DFT results

Task: estimate the r²SCAN with semicore states result for an O atom (bonded to 1 In and 2 Ga at 1.85 to 2.11 Å) in amorphous In-Ga mixed oxide with a molar In-to-Ga ratio of 1:2 (defect-free, quenched sample 8) (remark: such values missed their lab check; a learned potential made the glass).
Answer: ¹⁷O quadrupolar coupling constant C_Q 4.77 MHz

Q: What does r²SCAN with semicore states give for an O atom (bonded to 3 In and 1 Zn at 1.91 to 2.26 Å) in amorphous In-Zn mixed oxide with a molar In-to-Zn ratio of 5:1 (defect-free, quenched sample 6) (remark: such values missed their lab check; a learned potential made the glass)?
A: The ¹⁷O quadrupolar coupling constant C_Q is -1.82 MHz.